DFT results

* single Na adatom supported on a MoTe2 monolayer sheet: DFT (PBEsol) (remark: the same calculation in r2SCAN+rVV10 missed its lab check on metal adatoms) adatom adsorption energy E_ads (gas-phase atom as zero, negative if bound) -0.905 eV
* hydroxyl-terminated α-Al2O3(0001) (15.3 μ-OH/nm²), band of the antisymmetric Al-O stretch of OH bonded to two Al (mixed with the bend of OH bonded to two Al; one mode per cell) at the reacting site before the step O-H* + (O)2HfCl2* → (O)3HfCl* + HCl (earlier: HfCl4 binds at O-H and loses Cl as HCl, then the grafted group loses Cl as HCl to another O-H), 1.4 nm² surface cell: r2SCAN+rVV10 average length of the stretching bonds 1.835 Å, Cartesian interatomic force constant along the bond 9.3 eV/Å²
* indium zinc oxide (amorphous, 1 In per 2 Zn), O atom (bonded to 2 In and 2 Zn; to 2 In and 1 Zn without the defect; 3.84 Å from the defect) at interstitial H (charge -1; as a hydroxyl; nearest metals Zn at 2.3 Å, Zn at 2.4 Å, In at 2.8 Å, Zn at 3.0 Å and In at 3.0 Å): HSE06 on r2SCAN geometries (remark: such values missed their lab check; a learned potential made the glass; it may ionize in a larger cell; metals trap two of the electrons, and in HSE06 such forms are almost never as stable as charge +1) electric quadrupole coupling constant C_Q of the O-17 nucleus 2.36 MHz
* (0001)-oriented wurtzite Al0.67Sc0.33N between shorted (111)-oriented platinum electrodes, 8 cation planes thick, ordered alloy with zigzag chains of the rarer cation, fcc Pt strained to fit the film, abrupt single-domain model, polarized from bottom to top, with one added H atom in the layer of cation plane 3 from the bottom, one per 55 Å², neutral cell: RPBE on r2SCAN+rVV10 geometries (remark: not checked against measurements) incorporation energy of the added H relative to H2 at 0 K, uncorrected 0.56 eV
* a-In–Ga–Zn–O with cation ratio In:Ga:Zn = 1:3:6, O atom (neighbours Ga at 1.87 Å (which has 4 O), Zn at 2.01 Å (4 O), Zn at 2.06 Å (4 O), In at 2.15 Å (5 O)), undefected host, quenched structure no. 8, broadening width 1 eV, energies corrected to reproduce the experimental peak in ZnO: LAK with a full core hole on r2SCAN geometries (remark: such values missed their lab check; a learned potential made the glass) leading-edge position of the O K-edge XAS at σ_abs = 0.25 Mb 532.61 eV, intensity-weighted mean energy of the O K-edge absorption (528–548 eV) 538.74 eV, O K-edge XAS peak position (1st of 4 peaks) 534.5 eV, energy of the 2nd of 4 peaks in the O K-edge XANES 539.4 eV, O K-edge XAS peak energy E_peak (3rd of 4) 542.0 eV, location of the 4th of 4 maxima in the O K-edge absorption cross-section 545.3 eV
* fluorinated monoclinic HfO2(-111), with 18.3 F per nm², after adding 6.1 HF per nm², one impact of a neutral 50 eV Ar atom, incident along the normal, aimed at a point 0.1 Å from the highest Hf atom, on a line that passes 1.11 Å from F 1.6 Å above the top and 1.72 Å from F 1.2 Å above the top, slab at 0 K: r2SCAN molecular dynamics (remark: not checked against measurements; a longer run might end differently; one trajectory, not a mean) number of unrestored bonds in the slab between the remaining atoms, after relaxing 5, new-bond count of the slab between retained atoms, after relaxing 5
* argutite (germanium(IV) oxide), Tc_Ge, charge -1, spin 1, about D2h symmetry, nucleus: O with 2 Ge at 1.83 to 1.85 Å and 1 Tc at 2.01 Å, 2.01 Å from the atom with the most spin, mean of 4 alike: HSE06 hybrid DFT isotropic part of the ¹⁷O hyperfine tensor -0.38 MHz, anisotropic part b of the ¹⁷O hyperfine interaction (A∥ = a_iso + 2b) -4.08 MHz, ¹⁷O quadrupolar coupling constant CQ 6.57 MHz, quadrupolar asymmetry parameter ηQ 0.82, Voronoi spin population of the atom 0.052 electrons, p-orbital spin population in the atom's PAW sphere 0.029 electrons
* indium-doped cubic-phase ZnS (F-43m) (In on 3.12% of Zn sites, 8.0×10²⁰ In atoms per cm³), periodic neutral impurities, r2SCAN lattice of the undoped host, spin-orbit coupling neglected: TASK on r2SCAN geometries (remark: not checked against measurements) VBM shift upon doping, with host-core alignment 0.003 eV, remaining spectral weight at the top of the valence band 98 %, atom-projected weight of In at the valence band edge EV 0.4 %, exchange splitting of the valence band maximum (minority minus majority spin) 0.016 eV